First-principles data

ScZr₂Al₆ (space group P6/mmm), on the lattice of ScZr2Ga6; optB88-vdW; calculated band gap 0.00 eV
CsNa₂As (space group Fm-3m); SOGGA; lowest q = 0 optical phonon frequency ν_opt (minus sign if imaginary) 64.40 cm^-1; optical birefringence (extraordinary minus ordinary) 0.000